DFT results

r2SCAN gives LaRh2Zn2B in P4/mmm a density of electronic states g(E) within roughly 0.2 eV on either side of the Fermi level of 0.291 states/eV per atom, a Drude ħω_p (rms average over x, y and z) of 3.120 eV, a ħω_p,ab of 2.851 eV, a Drude plasma energy ħω_p along the c axis of 3.597 eV, a product of resistivity and electron mean free path, averaged over directions of 26.87 10⁻¹⁶ Ω m² and an in-plane ρλ product of 30.75 10⁻¹⁶ Ω m².

vdW-DF gives TiSe in #187 a density of electronic states g(E) within roughly 0.2 eV on either side of the Fermi level of 0.227 states/eV per atom and a mean carrier speed at the Fermi energy of 2.190 10⁵ m/s.

r2SCAN gives In5As2Sb3 in #160 a density of electronic states g(E) within roughly 0.2 eV on either side of the Fermi level of 0.033 states/eV per atom.

r2SCAN gives Nb2WMo in Cmm2 a density of electronic states g(E) within roughly 0.2 eV on either side of the Fermi level of 0.648 states/eV per atom, a mean carrier speed at the Fermi energy of 6.169 10⁵ m/s, a Drude ħω_p (rms average over x, y and z) of 7.232 eV and a product of resistivity and electron mean free path, averaged over directions of 7.363 10⁻¹⁶ Ω m².

PBEsol gives PtNi3Ge2 in #99 a density of electronic states g(E) within roughly 0.2 eV on either side of the Fermi level of 0.232 states/eV per atom, a Drude ħω_p (rms average over x, y and z) of 3.147 eV, a ħω_p,ab of 3.315 eV, a Drude plasma energy ħω_p along the c axis of 2.783 eV, a product of resistivity and electron mean free path, averaged over directions of 25.30 10⁻¹⁶ Ω m² and an in-plane ρλ product of 21.96 10⁻¹⁶ Ω m².

r2SCAN+SOC predicts that BaZn2Sn3 in #191 (remark: doubtful) has a density of electronic states g(E) within roughly 0.2 eV on either side of the Fermi level of 0.338 states/eV per atom.

vdW-DF gives LaAuSn in #186 (+2% (0001) biaxial strain, out-of-plane dimension fixed) (remark: doubtful: the average over energy may be far from the value at the Fermi level itself, and can even change the other way) a density of electronic states g(E) within roughly 0.2 eV on either side of the Fermi level of 0.266 states/eV per atom.

r2SCAN gives TaMoSe2Te2 in #156 (-0.8% (0001) biaxial strain) a density of electronic states g(E) within roughly 0.2 eV on either side of the Fermi level of 0.466 states/eV per atom.

HSEsol gives In7Sn3 in #12 a density of electronic states g(E) within roughly 0.2 eV on either side of the Fermi level of 0.407 states/eV per atom.

r2SCAN gives W2IrPt in #65 a density of electronic states g(E) within roughly 0.2 eV on either side of the Fermi level of 0.548 states/eV per atom, a mean carrier speed at the Fermi energy of 5.047 10⁵ m/s, a Voigt–Reuss–Hill shear modulus of 186.2 GPa, an isotropic Young's modulus in the Voigt–Reuss–Hill (VRH) scheme of 472.8 GPa, a VRH Poisson's ratio of 0.269 and a longitudinal sound velocity vl (polycrystalline) of 5.335 km/s.

HISS gives WV3C4 in Pmm2 (on the lattice of WMo3C4) a density of electronic states g(E) within roughly 0.2 eV on either side of the Fermi level of 0.420 states/eV per atom.

vdW-DF3-opt1 gives RhAg in #164 (using the RhPd cell parameters) a density of electronic states g(E) within roughly 0.2 eV on either side of the Fermi level of 1.065 states/eV per atom and a mean carrier speed at the Fermi energy of 3.473 10⁵ m/s.